{"formula": "a-SiO2 (4.1 OH/nm²)", "case": "tetrakis(dimethylamido)hafnium adsorbed on a full inhibitor layer of pivalic acid (bound by tBuCOOH + OH* → C5H9O2* + H2O; 2.8 per nm²), 1.45 nm² cell", "xc": "optB88-vdW//r2SCAN+rVV10", "remark": "not checked against measurements; one patch of a glass that a learned potential made; the slab has a lower form", "non-dissociative adsorption energy (negative if bound) [eV]": -1.14}
{"formula": "bare Ru(0001)", "case": "HfCl4 adsorbed on a full inhibitor layer of butanethiol (bound by BuSH → C4H9S* + ½ H2; 5.7 per nm²), 1.57 nm² cell", "xc": "rev-vdW-DF2//r2SCAN+rVV10", "remark": "not checked against measurements", "non-dissociative adsorption energy (negative if bound) [eV]": -0.30}
{"formula": "amorphous Si3N4 with 4.3 NH2 and 4.3 NH per nm²", "case": "butanal adsorbed, 1.16 nm² cell", "xc": "rev-vdW-DF2//r2SCAN+rVV10", "remark": "not checked against measurements; one patch of a glass that a learned potential made; the slab has a lower form", "non-dissociative adsorption energy (negative if bound) [eV]": -0.63}
{"formula": "clean (110) surface of tungsten", "case": "methoxo(methyl)bis(methylcyclopentadienyl)hafnium adsorbed on a full inhibitor layer of acetylacetone (enol) (bound by Hacac → C5H7O2* + ½ H2; 2.7 per nm²), less one molecule per cell,, 1.48 nm² cell", "xc": "r2SCAN+rVV10", "remark": "not checked against measurements", "non-dissociative adsorption energy (negative if bound) [eV]": -1.73}